PBEsol+SOC predicts that CoFe2Mn (#139) (remark: doubtful: the run may have ended in a false, metastable or unconverged electronic or spin state) has a density of states N(E) averaged over approximately EF ± 0.2 eV of 1.653 states/eV per atom, a highest spin moment of any atom of 0.855 μ_B and a maximum absolute m_orb over all atomic sites of 0.015 μ_B.
DFT-HSE06 gives Ag4Co (#72) (-0.75% uniaxial strain along [100]) a density of states N(E) averaged over approximately EF ± 0.2 eV of 0.271 states/eV per atom, a spin polarization near the Fermi level of -7.94 % and a highest spin moment of any atom of 2.183 μ_B.
PET-OMAD-S (machine-learned potential) gives BaAuZn (Cmcm) a Debye temperature from elastic constants of 149.4 K.
DFT-PBEsol gives GeLi2Te3 (#8) (Cm order) a calculated density of 4.923 g/cm3, a mean nearest-neighbour distance of 2.721 angstrom, a lattice parameter a of 6.793 angstrom, a cell parameter along the b axis of 12.58 angstrom, a c lattice constant of 7.967 angstrom and a ∠(a, c) of the conventional cell of 111.6 degrees.
DFT (LDA) predicts that CoIrNbRu (#216) has a magnetic moment of 0.26 Bohr magnetons per atom.
rSCAN predicts that AsBGaP (#25) has a theoretical direct band gap of 0.641 eV.
rMS-RPBEl gives Nb2Ru3 (#139) (remark: doubtful: it includes the strain energy of another functional's geometry) a formation enthalpy of -0.15 eV/atom.
mBEEF gives TaSe5 (Cmcm) (+1% biaxial strain in the (100) plane, other dimensions held) a theoretical bandgap energy of 0.00 eV.
DFT (LDA) gives LiPtRhSc (#216) a theoretical bandgap energy of 0.00 eV.
r²SCAN+rVV10 gives BiSbW (#139) (+0.8% uniaxial strain along [001]) a density of states N(E) averaged over approximately EF ± 0.2 eV of 0.401 states/eV per atom, an E_strained − E_unstrained of 0.159 meV/atom and a uniaxial stress σ (positive in tension) of 0.442 GPa.
r²SCAN+D3(BJ)-ATM gives C3H8ClNO4 (P21/c) (at 2 GPa) (remark: doubtful) a hole conductivity effective mass (directional harmonic mean) of 4.135 m₀.
rVV10 predicts that C12Cl8N4O2 (#12) has a lowest zone-centre optic mode frequency (negative when imaginary) of -93.04 cm-1.
DFT-r2SCAN gives Fe2Y (#227) (remark: doubtful) a formation enthalpy of 0.02 eV/atom.
DFT-PBEsol gives Au2CoPd3Sn8 (#6) a mean atomic volume of 20.9 Å³/atom.
DFT-PBEsol gives Au2CuNiSn4 (#12) a density of states N(E) averaged over approximately EF ± 0.2 eV of 0.345 states/eV per atom.
DFT-PBEsol predicts that Pd5Re3 (#65) has a density of states N(E) averaged over approximately EF ± 0.4 eV of 1.156 states/eV per atom.